Simulation summary

We ran r2SCAN+U shifted to the HSE06 gap on Na$_{3}$Li$_{3}$Mn$_{2}$(CO$_{3}$)$_{2}$(PO$_{4}$)$_{2}$ in No. 1 and found that its static refractive index n(0) is 1.59, its high-frequency dielectric constant ε$_{∞}$ is 2.53, its refractive index at a wavelength of 589 nm is 1.61, its zero-frequency electronic birefringence Δn(0) is 0.075, its birefringence Δn at 589 nm is 0.079 and its Abbe value is 64.
We ran r2SCAN shifted to the HSE06 gap on elpasolite Cs$_{2}$NaInF$_{6}$ and found that its static refractive index n(0) is 1.51, its high-frequency dielectric constant ε$_{∞}$ is 2.27, its refractive index at a wavelength of 589 nm is 1.52, its Abbe value is 85, its direct optical absorption onset E$_{onset}$ at 1 μm⁻¹ is 7.92 eV and its calculated E$_{onset}$ − E$_{g}$ is 0.09 eV.
When (NH$_{4}$)$_{2}$Se$_{2}$ in No. 38 is calculated with r2SCAN+rVV10 shifted to the HSE06 gap, the static refractive index n(0) is 1.97, the high-frequency dielectric constant ε$_{∞}$ is 3.87, the refractive index at a wavelength of 589 nm is 2.09, the zero-frequency electronic birefringence Δn(0) is 0.520, the birefringence Δn at 589 nm is 0.641 and the direct optical absorption onset E$_{onset}$ at 1 μm⁻¹ is 2.41 eV.
When BeInPO$_{4}$ in No. 33 is calculated with r2SCAN shifted to the HSE06 gap, the static refractive index n(0) is 1.99, the high-frequency dielectric constant ε$_{∞}$ is 3.95, the refractive index at a wavelength of 589 nm is 2.09, the zero-frequency electronic birefringence Δn(0) is 0.223, the birefringence Δn at 589 nm is 0.319 and the Abbe value is 13.
When Pb(BF4)2 in C2/m is calculated with r2SCAN shifted to the HSE06 gap with spin–orbit coupling, the static refractive index n(0) is 1.52, the high-frequency dielectric constant ε$_{∞}$ is 2.32, the refractive index at a wavelength of 589 nm is 1.54, the zero-frequency electronic birefringence Δn(0) is 0.013, the birefringence Δn at 589 nm is 0.013 and the Abbe value is 66.
We ran r2SCAN+rVV10 shifted to the HSE06 gap on MgMn$_{3}$Se$_{4}$ in No. 31 and found that its static refractive index n(0) is 2.31, its high-frequency dielectric constant ε$_{∞}$ is 5.34, its refractive index at a wavelength of 589 nm is 2.45, its zero-frequency electronic birefringence Δn(0) is 0.025, its birefringence Δn at 589 nm is 0.036 and its Abbe value is 12.
We ran r2SCAN shifted to the HSE06 gap on BaAlF$_{5}$ (barium aluminum pentafluoride) in No. 15 and found that its static refractive index n(0) is 1.45, its high-frequency dielectric constant ε$_{∞}$ is 2.12, its refractive index at a wavelength of 589 nm is 1.46, its zero-frequency electronic birefringence Δn(0) is 0.027, its birefringence Δn at 589 nm is 0.028 and its Abbe value is 110.
When BiCrO$_{3}$ (bismuth chromite) in No. 167 is calculated with r2SCAN+U shifted to the HSE06 gap, the static refractive index n(0) is 2.62, the high-frequency dielectric constant ε$_{∞}$ is 6.87, the refractive index at a wavelength of 589 nm is 2.78, the zero-frequency electronic birefringence Δn(0) is 0.018, the birefringence Δn at 589 nm is 0.008 and the direct optical absorption onset E$_{onset}$ at 1 μm⁻¹ is 2.76 eV.
When MoTiCa2O6 in P-1, no. 2 is calculated with r2SCAN+U shifted to the HSE06 gap, the static refractive index n(0) is 2.51, the high-frequency dielectric constant ε$_{∞}$ is 6.29, the zero-frequency electronic birefringence Δn(0) is 0.356, the birefringence Δn at 589 nm is 1.803, the direct optical absorption onset E$_{onset}$ at 1 μm⁻¹ is 1.51 eV and the calculated E$_{onset}$ − E$_{g}$ is 0.04 eV.
When Ba$_{3}$ZnSi$_{2}$ in No. 14 is calculated with r2SCAN shifted to the HSE06 gap, the static refractive index n(0) is 3.48, the high-frequency dielectric constant ε$_{∞}$ is 12.1, the refractive index at a wavelength of 589 nm is 3.54, the zero-frequency electronic birefringence Δn(0) is 0.453, the birefringence Δn at 589 nm is 0.060 and the direct optical absorption onset E$_{onset}$ at 1 μm⁻¹ is 0.95 eV.
When LaMg$_{3}$Bi$_{3}$ in No. 176 is calculated with r2SCAN+rVV10 shifted to the HSE06 gap, the static refractive index n(0) is 3.44, the high-frequency dielectric constant ε$_{∞}$ is 11.8, the refractive index at a wavelength of 589 nm is 4.45, the zero-frequency electronic birefringence Δn(0) is 0.278, the birefringence Δn at 589 nm is 0.204 and the direct optical absorption onset E$_{onset}$ at 1 μm⁻¹ is 1.12 eV.
When Rb4RhGeCl12 in P4/mmm is calculated with r2SCAN+rVV10 shifted to the HSE06 gap, the static refractive index n(0) is 1.91, the high-frequency dielectric constant ε$_{∞}$ is 3.64, the refractive index at a wavelength of 589 nm is 2.27, the zero-frequency electronic birefringence Δn(0) is 0.109, the birefringence Δn at 589 nm is 0.556 and the direct optical absorption onset E$_{onset}$ at 1 μm⁻¹ is 2.12 eV.
When Li$_{2}$MnBr$_{4}$ in No. 65 is calculated with r2SCAN+U shifted to the HSE06 gap, the static refractive index n(0) is 1.85, the high-frequency dielectric constant ε$_{∞}$ is 3.43, the refractive index at a wavelength of 589 nm is 1.89, the zero-frequency electronic birefringence Δn(0) is 0.018, the birefringence Δn at 589 nm is 0.021 and the Abbe value is 34.
We ran r2SCAN shifted to the HSE06 gap on AgNbO3 in R-3 and found that its static refractive index n(0) is 2.21, its high-frequency dielectric constant ε$_{∞}$ is 4.87, its refractive index at a wavelength of 589 nm is 2.28, its zero-frequency electronic birefringence Δn(0) is 0.108, its birefringence Δn at 589 nm is 0.112 and its Abbe value is 21.
We ran r2SCAN+rVV10 shifted to the HSE06 gap on RbMg$_{4}$Bi$_{2}$Sb in No. 123 and found that its static refractive index n(0) is 3.10, its high-frequency dielectric constant ε$_{∞}$ is 9.59, its refractive index at a wavelength of 589 nm is 3.80, its zero-frequency electronic birefringence Δn(0) is 0.068, its birefringence Δn at 589 nm is 0.237 and its direct optical absorption onset E$_{onset}$ at 1 μm⁻¹ is 1.44 eV.
When PN$_{4}$H$_{8}$At in No. 125 is calculated with r2SCAN shifted to the HSE06 gap with spin–orbit coupling, the static refractive index n(0) is 1.73, the high-frequency dielectric constant ε$_{∞}$ is 3.01, the refractive index at a wavelength of 589 nm is 1.78, the zero-frequency electronic birefringence Δn(0) is 0.074, the birefringence Δn at 589 nm is 0.076 and the Abbe value is 25.